DFT results

gaseous PtF(acac), name: (acetylacetonato)fluoroplatinum by ωB97M-V without VV10//ωB97X-D3(BJ) (remark: not checked against measurements) => α_iso (static, electronic) 15.7 Å3
gaseous SeCl(NiPr2), name: chloro(diisopropylamido)selenium by ωB97M-V without VV10//ωB97X-D3(BJ) (remark: not checked against measurements) => α_iso (static, electronic) 18.8 Å3
gaseous Pt(OH)(dmap), name: (1-dimethylamino-2-propoxo)(hydroxo)platinum by ωB97M-V without VV10//ωB97X-D3(BJ) (remark: not checked against measurements) => α_iso (static, electronic) 17.4 Å3
gaseous GaCl2(iPr-amd), name: dichloro(N,N'-diisopropylacetamidinato)gallium by ωB97M-V without VV10//ωB97X-D3(BJ) (remark: not checked against measurements) => α_iso (static, electronic) 24.9 Å3